Simulation summary

We ran DFT (r2SCAN) on Sn8Au2Pd3Ni (space group Pm) and found that its mean distance between the nickel site and the 8 closest atoms is 2.687 Å.